Simulation summary

pristine TiN(100), HfCl4 adsorbed on a full inhibitor layer of butanethiol (bound by BuSH → C4H9S* + ½ H2; 5.6 per nm²), lateral cell area 1.78 nm², under 10 Pa of gas / transition-state theory on rev-vdW-DF2//r2SCAN+rVV10 (remark: not checked against measurements; the reference layer relaxed to a lower form; with estimated vibrations) / log10 of the equilibrium site occupancy (fraction of sites) by the intact molecule at 250 °C, neglecting reactions -10.7
OH-terminated amorphous Al2O3 (7.2 OH nm⁻²), MoF6 adsorbed on a full inhibitor layer of acetic acid (bound by AcOH + OH* → C2H3O2* + H2O; 5.4 per nm²), lateral cell area 1.11 nm², under 10 Pa of gas / transition-state theory on r2SCAN+rVV10 (remark: not checked against measurements; one patch of a glass that a learned potential made; the reference layer relaxed to a lower form; the slab has a lower form; with estimated vibrations) / log10 of the equilibrium site occupancy (fraction of sites) by the intact molecule at 400 °C, neglecting reactions -9.6
amorphous Si3N4 with 4.3 NH2 and 4.3 NH per nm², tetrakis(dimethylamido)hafnium adsorbed on a full inhibitor layer of trichloro(propyl)silane (bound by Si(nPr)Cl3 + H* → SiC3H7Cl2* + HCl; 2.6 per nm²), 1.16 nm² cell, gas at 10 Pa / transition-state theory on rev-vdW-DF2//r2SCAN+rVV10 (remark: not checked against measurements; one patch of a glass that a learned potential made; the slab has a lower form; with estimated vibrations) / log10 of the equilibrium site occupancy (fraction of sites) by the intact molecule at 250 °C, neglecting reactions -9.5
OH-terminated amorphous SiO2 (4.1 OH nm⁻²), (cyclopentadienyl)trimethoxohafnium adsorbed, lateral cell area 1.45 nm², under 10 Pa of gas / transition-state theory on ωB97M-V//r2SCAN+rVV10 (remark: not checked against measurements; one patch of a glass that a learned potential made; the slab has a lower form) / log10 of the equilibrium site occupancy (fraction of sites) by the intact molecule at 250 °C, neglecting reactions -5.1
Ru(0001) (clean surface), benzenethiol adsorbed, lateral cell area 1.01 nm², under 10 Pa of gas / transition-state theory on rev-vdW-DF2//r2SCAN+rVV10 (remark: this method missed its lab check on desorption) / log10 of the equilibrium site occupancy (fraction of sites) by the intact molecule at 250 °C, neglecting reactions 0.0
OH-terminated amorphous HfO2 (6.7 OH nm⁻²), dichlorobis(cyclopentadienyl)hafnium adsorbed on a full inhibitor layer of butanethiol (bound by BuSH + OH* → C4H9S* + H2O; 3.3 per nm²), less one molecule per cell,, lateral cell area 1.19 nm², under 10 Pa of gas / transition-state theory on rev-vdW-DF2//r2SCAN+rVV10 (remark: not checked against measurements; one patch of a glass that a learned potential made; with estimated vibrations) / log10 of the equilibrium site occupancy (fraction of sites) by the intact molecule at 250 °C, neglecting reactions -7.3
bare W(110), HfCl4 adsorbed on a full inhibitor layer of 1-hexyne (bound by BuCCH → C6H9* + ½ H2; 5.4 per nm²), less one molecule per cell,, 1.48 nm² cell, gas at 10 Pa / transition-state theory on rev-vdW-DF2//r2SCAN+rVV10 (remark: not checked against measurements; with estimated vibrations) / log10 of the equilibrium site occupancy (fraction of sites) by the intact molecule at 250 °C, neglecting reactions -10.4
Cu(111) (clean surface), tetrakis(dimethylamido)hafnium adsorbed on a full inhibitor layer of methanesulfonic acid (bound by MeSO3H → CH3SO3* + ½ H2; 5.4 per nm²), lateral cell area 1.48 nm², under 10 Pa of gas / transition-state theory on optB88-vdW//r2SCAN+rVV10 (remark: not checked against measurements; the reference layer relaxed to a lower form; with estimated vibrations) / log10 of the equilibrium site occupancy (fraction of sites) by the intact molecule at 250 °C, neglecting reactions -8.1